First-principles data

[GGA-PBEsol] Cs2H2SSe (P-1): effective mass of electrons = 0.36 m0